formula & space group & case & functional & remark & result \\
\hline
Co$_{2}$AgCu & P4mm, No. 99 & - & HSE & doubtful: the cells may be in different spin or electronic states, so their differences needn't come from the stated change & density of states within about 0.4 eV of the Fermi level 0.329 states/eV per atom; spin polarisation near the Fermi level -33.74 %; largest spin moment on one atom 2.162 μB \\
Ga5Al3Te3Se5 & P3m1 & at 0.5 GPa & rev-vdW-DF2 & doubtful & mean electron effective mass 0.12 electron masses \\